Crystal & Symmetry & System & Theory & Remark & Result \\
\hline
wurtzite AlN alloyed with Zn and Ti at 16.7% and 16.7% of the cation sites, respectively & - & (0001) film at +2% biaxial strain, one quasi-random Al32Zn8Ti8N48 cell, single domain & r2SCAN+rVV10 & - & frozen-ion piezoelectric constant e33 -0.59 C/m²; relaxed-ion minus clamped-ion piezoelectric constant e33 2.82 C/m²; clamped-ion elastic stiffness constant c33 388 GPa \\
gas-phase reaction SiBr2(CH3)2 → SiBr2CH3 + CH3 & - & - & a collision-limit estimate on r2SCAN-D4//PBE0-D3(BJ) with Lindemann falloff & not checked against measurements & decadic logarithm of the maximum rate coefficient in s⁻¹ at 300 °C in 100 Pa of N$_2$ -13.0 \\
the reaction COOH* → CO* + OH* on Al-terminated γ-TiAl(110) & - & - & rev-vdW-DF2 & - & transition-state C–O bond length for the bond being broken 1.74 Å; rigid-slab imaginary frequency at the first-order saddle point, given as a positive number 310 1/cm; total net Bader charge of the adsorbed species in the TS geometry -2.04 e; ΔE$_{ZPE}$‡ for the forward reaction -0.04 eV \\
the reaction Ir(CH2CHCHCH2)Cp(g) + 47/2 O3(g) → Ir(s) + 9 CO2(g) + 47/2 O2(g) + 11/2 H2O(g) & - & - & ωB97M-V with measured sublimation enthalpies & this method missed its lab check & ΔH$_r$ at 298 K -96.66 eV \\
gaseous Mo(NtBu)(NH2)2⁺ & - & doublet, cation of: diamido(tert-butylimido)molybdenum & ωB97X-D3(BJ) & - & net atomic charge of molybdenum in the Hirshfeld scheme 0.88 e; Hirshfeld partial charge of the tert-butylimido (NtBu) ligand 0.10 e; Hirshfeld charge per amido ligand 0.01 e; net Hirshfeld spin population at the Mo site 1.01; tert-butylimido Hirshfeld spin population -0.03; net Hirshfeld spin per NH2 fragment 0.01 \\
the gas-phase dissociative ionization e⁻ + CuCl(NH3) → CuCl⁺ + NH3 + 2 e⁻ & - & - & CCSD(T)//ωB97X-D3(BJ) & not checked against measurements & 0 K thermochemical limit for the reaction 12.05 eV \\
Hf$_{0.5}$Zr$_{0.5}$O$_2$ in the polar orthorhombic Pca2_1 structure with Y replacing 6.25% and Ce replacing 3.12% of the cations, charge-balanced by vacancies on 1.56% of the O sites & - & stress-free, one quasi-random Zr15Hf14Y2CeO63 cell, uniform polarization reversal through the tetragonal structure & r2SCAN+rVV10 & this method missed its lab check; real films switch at far lower fields & intrinsic switching field from the maximum slope of the energy path, forward 10.1 MV/cm; intrinsic coercive field for backward switching, from the steepest slope of the energy path 7.0 MV/cm \\
monoclinic hafnium(IV) oxide & P2$_1$/c, monoclinic & N$_\text{O}$–S$_\text{O}$ center, charge -1, on the O site with 3 Hf at 2.04 to 2.14 Å and the O site with 4 Hf at 2.14 to 2.25 Å, atom: Hf with 5 O at 2.10 to 2.22 Å, 1 N at 2.12 Å and 1 S at 2.38 Å, 2.1 Å from the defect & PBEsol ΔSCF on r2SCAN geometries & such values missed their lab check, which had only other elements; the frozen core may make Hf's shifts 10 to 20% too large & ΔBE(Hf 4f) vs. defect-free bulk -0.79 eV \\
ZnO (space group P63mc) with 2.08% Mo occupancy of the Zn sites (8.8×10²⁰ Mo atoms per cm³) & - & periodic array of neutral dopants, at the undoped r2SCAN lattice, no spin-orbit coupling & r²SCAN & the same calculation in HSE06 missed its lab check & Burstein–Moss shift ΔE$_{BM}$ (undoped host, rigid bands, same electron concentration) 1.648 eV; optical effective mass m*$_{opt}$ from rigidly filling the undoped host's conduction band with as many electrons 0.523 m_0; unscreened plasma energy E$_p$ for an equal density of conduction electrons in the frozen band structure of the undoped crystal 2.16 eV \\
Ti-doped monoclinic Hf$_{0.5}$Zr$_{0.5}$O$_2$ (P21/c) with 25% of cation sites substituted & - & stress-free, one quasi-random Hf12Zr12Ti8O64 cell & r2SCAN+rVV10 & - & effective CN of Ti 5.9; mean bond length at Ti sites 2.004 Å; effective CN of Hf 6.7; mean bond length at Hf sites 2.118 Å; effective CN of Zr 6.7; mean bond length at Zr sites 2.129 Å \\
Cu & Fm-3m & in shear on (110) along [001], other stresses relaxed & r²SCAN & past the first instability in r2SCAN & strain perpendicular to the slip plane at a shear strain of 21% -1.3 %; strain perpendicular to the slip plane at a shear strain of 24.5% -2.1 %; strain perpendicular to the slip plane at a shear strain of 26.4% -2.8 %; strain perpendicular to the slip plane at a shear strain of 28% -3.5 %; strain perpendicular to the slip plane at a shear strain of 29.8% -4.4 %; strain perpendicular to the slip plane at a shear strain of 31.5% -5.4 % \\
aqueous [MoO2(C4H5O6)(OH)(H2O)] & - & distorted octahedral, singlet, ligand bound by 1 alcohol OH and 1 carboxyl O, protonated at alcohol O, carboxyl O and coordinated alcohol O; ligand, in any protonation state: L-tartrate & B3LYP-D4/C-PCM with no outer waters & - & maximum harmonic vibrational wavenumber 3792 1/cm \\
free-standing fluorite (Fm-3m) CeO$_2$(111) slab with 2 cation layers & - & bare & HSE06 on r2SCAN+rVV10 geometries & not checked against measurements; the k-mesh can miss a band edge & ionization energy averaged over both surfaces 7.16 eV; electron affinity referenced to the mean vacuum level of the two surfaces 3.73 eV; calculated E$_g$ (counting any surface states) 3.43 eV \\
HfF4 adsorbed on bare α-MoO3(010) & - & coverage 0.77 per nm², intact & rev-vdW-DF2//r2SCAN+rVV10 & not checked against measurements & E$_{ads}$ (negative for stable adsorption) -0.56 eV \\
HfZrO4 & Pc & Mn on Hf's site, an ordered alloy, in its lowest form at each charge & HSE06 & the supercell may bias an open shell's anisotropy; not checked against measurements & change in charged-state formation energy at E$_F$ = VBM, q = -2, hydrostatic ΔV/V = -1.5% 96 meV; change in charged-state formation energy at E$_F$ = VBM, q = -2, hydrostatic ΔV/V = +1.5% -92 meV; change in defect formation energy at -2% biaxial strain in the (001) plane for charge state -2, with the Fermi level at the VBM 82 meV; change in defect formation energy at +2% biaxial strain in the (001) plane for charge state -2, with the Fermi level at the VBM -124 meV; strain-induced shift in formation energy for charge state q = -2 with E$_F$ at the valence band maximum, uniaxial stress along [100], ε = -1% -28 meV; strain-induced shift in formation energy for charge state q = -2 with E$_F$ at the valence band maximum, uniaxial stress along [100], ε = +1% 20 meV \\
V_O–2H complex in amorphous InGaZnO$_4$ (quench rate 3 K/ps) & - & mean over sites & r2SCAN + transition-state theory & a learned potential made the glass; not checked against measurements; in r2SCAN it would probably ionise first at some sites & log10(k/s⁻¹) of the lowest-barrier metal-to-metal H hop at 100 °C, q = 0 4.2; log10(k/s⁻¹) of the lowest-barrier metal-to-metal H hop at 250 °C, q = 0 6.8; log10(k/s⁻¹) of the lowest-barrier metal-to-metal H hop at 400 °C, q = 0 8.3 \\
antipolar Pbca ZrO$_2$ co-doped with 3.12% Gd and 3.12% Ga on the cation sublattice and charge-compensated by 1.56% vacancies on the O sublattice & - & stress-free, one quasi-random Zr30GdGaO63 cell & HSE06 on r2SCAN+rVV10 geometries & not checked against measurements; 4f levels left out & HOMO offset relative to the polar orthorhombic Pca2_1 phase, with levels aligned at the anions -0.17 eV; ΔE$_C$ relative to the polar Pca21 phase (aligned at the anions) 0.04 eV \\
the gas-phase dissociative ionization e⁻ + RhCl3 → RhCl2⁺ + Cl + 2 e⁻ & - & - & PBE0-D3(BJ)//ωB97X-D3(BJ) & not checked against measurements; a ground state's spin is unsure & 0 K thermochemical limit for the reaction 12.00 eV \\
SiFI* ⟶ SiF* + I* dissociation on the mixed Ru/Si-terminated (110) facet of RuSi (CsCl type) & - & - & r2SCAN+rVV10//rev-vdW-DF2 & not checked against measurements & Δ$_r$E for separately adsorbed species -0.39 eV \\
initially bare Ge(100), with buckled dimers (p(2×2)), after adsorbing 12.5 H per nm² & - & removal of one surface atom as GeH2(g), 1.28 nm² cell & rev-vdW-DF2//r2SCAN+rVV10 & not checked against measurements; a rebuilt layer, which a real surface needn't reach; an upper bound & energy required for removal at the least strongly held site found, any ligands being taken from the surface 2.05 eV \\
gaseous Si(NMe2)3(dmae) & - & dmae: 2-dimethylaminoethoxo & PBE0-D3(BJ) & - & shortest center-to-ligand Si-N distance 1.713 Å; longest center-to-ligand Si-N distance 3.882 Å; Si-L bond length (L bound through O) 1.646 Å; intrinsic atomic orbital (IAO) charge of the central Si atom 1.56 e; Bader charge of the central Si atom 3.19 e \\
low-density non-crystalline SiO$_2$ & - & one CH4 molecule, at one cell's bottleneck, in a ring of 8 Si and 8 O atoms, centred 2.62 Å from the nearest atom of the undisturbed glass, closest contact H to O 2.31 Å & r2SCAN+rVV10 & not checked against measurements; the glass is a bond-switching model & E$_a$ for permeation (highest transition state on the easiest route through the glass vs. the free gas) 0.09 eV; E$_a$ for diffusion (highest transition state on the easiest route through the glass vs. the most stable site) 0.43 eV; zero-point energy (ZPE) correction to the energy barrier for permeation 0.07 eV \\
clean molybdenum (110) surface & - & reaction Ru(EtCp)2 → C14H17Ru* + H* (by C-H scission; Ru(EtCp)2 = bis(ethylcyclopentadienyl)ruthenium) at a full inhibitor layer of 3-hexyne (bound by hexyne → C6H9* + ½ H2; 3.3 per nm²), 1.54 nm² cell, gas at 10 Pa & transition-state theory on rev-vdW-DF2//r2SCAN+rVV10 & not checked against measurements; an unconfirmed saddle; assumes that the H is carried off; the inhibitors move aside, over an unknown barrier; with estimated vibrations & log10(net TOF / s⁻¹) at 150 °C, without competing reactions -15.9; log10(net TOF / s⁻¹) at 250 °C, without competing reactions -13.2; log10(net TOF / s⁻¹) at 350 °C, without competing reactions -11.2 \\
amorphous In-Ga-Zn-O (In:Ga:Zn = 2:1:1) & - & Ga atom (bonded to 5 O; 3.83 Å from the defect) at an O vacancy holding two H (charge 0; as two H on metals; the missing O was bonded to 1 In, 1 Ga and 2 Zn; nearest metals In at 1.9 Å, Ga at 2.0 Å, Zn at 2.1 Å, Zn at 2.2 Å and Zn at 3.6 Å) & LAK on r2SCAN geometries & such values missed their lab check; a learned potential made the glass & C_Q(⁷¹Ga) -14.7 MHz \\